Simulation summary

Compound & Space group & System & Functional & Workfunction [eV] \\
\hline
Hf$_{2}$CSe & R3m & (11$\bar{2}$0) face, 8.4 Å thick film & PBEsol & 3.80 \\